Simulation summary

Q: What does r²SCAN+rVV10//rev-vdW-DF2 give for CH3OH(ads) → CH2OH(ads) + H(ads) on acetylacetonate-covered Rh(111) (1.9 ligands/nm²) (1.57 nm² cell, acac: acetylacetonate) (remark: the same calculation in rev-vdW-DF2 missed its lab check on clean surfaces' barriers; the barrier may be too high, as the path starts above the reactants' lowest state; the slab's lower magnetic state isn't used; the clean surface's cell may differ in width)?
A: The transition-state destabilisation relative to the clean surface, both energies referenced to the gas (positive = less stable) is -0.12 eV.

Task: estimate the optB88-vdW//rev-vdW-DF2 result for the reaction CH3OH* → CH3* + OH* on Mo(110) precovered with 1.1 PhMe per nm² (slab cell with a surface area of 1.75 nm²) (remark: the same calculation in rev-vdW-DF2 missed its lab check on clean surfaces' barriers; the clean surface's cell may differ in width).
Answer: transition-state destabilisation relative to the clean surface, both energies referenced to the gas (positive = less stable) -0.05 eV

Task: estimate the r²SCAN+rVV10//rev-vdW-DF2 result for the reaction Co(iPr-amd)2* → Co(CH3CH(CH3)NC(CH2)NCH(CH3)CH3)(iPr-amd)* + H* on Si-terminated CoSi2(111) precovered with 4.0 I per nm² (1.49 nm² cell, iPr-amd: N,N'-diisopropylacetamidinate) (remark: the same calculation in rev-vdW-DF2 missed its lab check on clean surfaces' barriers; may be bound too weakly, as this method favours another spin; it binds differently on the clean surface).
Answer: transition-state destabilisation relative to the clean surface, both energies referenced to the gas (positive = less stable) 2.49 eV

Q: What does r²SCAN+rVV10//rev-vdW-DF2 give for the reaction CoCp(CO)2* → CoCp(CO)* + CO* on Co/Si-terminated CoSi(100) precovered with 6.4 Cl per nm² (slab cell with a surface area of 1.56 nm²) (remark: the same calculation in rev-vdW-DF2 missed its lab check on clean surfaces' barriers; the barrier may be too high, as the path starts above the reactants' lowest state; the slab's lower magnetic state isn't used)?
A: The transition-state destabilisation relative to the clean surface, both energies referenced to the gas (positive = less stable) is 1.54 eV.